{"compound": "SrTa2N4", "space_group": "Cmcm, orthorhombic", "method": "r2SCAN meta-GGA", "mass density [g/cm3]": 9.57, "formation energy ΔE_cp relative to the most competing phases [meV atom⁻¹]": 2, "E_coh per atom [eV per atom]": 6.55}
{"compound": "periclase (magnesium oxide)", "method": "r2SCAN meta-GGA", "mass density [g/cm3]": 3.60, "formation energy ΔE_cp relative to the most competing phases [meV atom⁻¹]": -1570, "E_coh per atom [eV per atom]": 5.25, "measured": "density = 3.56 g/cm³ (periclase, synthetic), cohesive energy = 993 kJ/mol"}
{"compound": "Mn2RuGe", "space_group": "F-43m, cubic", "method": "r2SCAN meta-GGA", "mass density [g/cm3]": 8.71, "formation energy ΔE_cp relative to the most competing phases [meV atom⁻¹]": 35, "E_coh per atom [eV per atom]": 4.38, "total DOS at the Fermi energy [per eV per atom]": 0.64}
{"compound": "Ti6CN", "space_group": "P-31c", "method": "r2SCAN meta-GGA", "mass density [g/cm3]": 4.61, "formation energy ΔE_cp relative to the most competing phases [meV atom⁻¹]": 58, "E_coh per atom [eV per atom]": 5.84, "total DOS at the Fermi energy [per eV per atom]": 0.75}
{"compound": "Fe3PdN", "space_group": "Pm-3m, cubic", "method": "r2SCAN meta-GGA", "mass density [g/cm3]": 8.41, "formation energy ΔE_cp relative to the most competing phases [meV atom⁻¹]": -31, "E_coh per atom [eV per atom]": 4.73, "total DOS at the Fermi energy [per eV per atom]": 0.66}
{"compound": "SrIrF6", "space_group": "R-3, rhombohedral", "method": "r2SCAN meta-GGA", "mass density [g/cm3]": 5.12, "formation energy ΔE_cp relative to the most competing phases [meV atom⁻¹]": 34, "E_coh per atom [eV per atom]": 4.42}
{"compound": "Cu2HgGeSeS3", "space_group": "Cm, monoclinic", "method": "r2SCAN meta-GGA", "mass density [g/cm3]": 5.78, "formation energy ΔE_cp relative to the most competing phases [meV atom⁻¹]": 24, "E_coh per atom [eV per atom]": 3.30}
{"compound": "CrNiSi", "space_group": "Pnma", "method": "r2SCAN meta-GGA", "mass density [g/cm3]": 6.25, "formation energy ΔE_cp relative to the most competing phases [meV atom⁻¹]": -62, "E_coh per atom [eV per atom]": 4.69, "total DOS at the Fermi energy [per eV per atom]": 0.45}
{"compound": "Fe2GeO5", "space_group": "P-1", "method": "r²SCAN+U", "mass density [g/cm3]": 4.95, "formation energy ΔE_cp relative to the most competing phases [meV atom⁻¹]": 28}
{"compound": "Cu2MnGeTe4", "space_group": "I-42m, tetragonal", "method": "r2SCAN meta-GGA", "mass density [g/cm3]": 5.70, "formation energy ΔE_cp relative to the most competing phases [meV atom⁻¹]": 22, "E_coh per atom [eV per atom]": 3.22}
{"compound": "AlGeSe3", "space_group": "P-31m", "method": "rev-vdW-DF2", "mass density [g/cm3]": 4.72, "formation energy ΔE_cp relative to the most competing phases [meV atom⁻¹]": 11}
{"compound": "potassium chromium disulfide", "space_group": "R-3m, rhombohedral", "method": "r²SCAN+rVV10", "mass density [g/cm3]": 3.20, "formation energy ΔE_cp relative to the most competing phases [meV atom⁻¹]": -67, "E_coh per atom [eV per atom]": 3.99}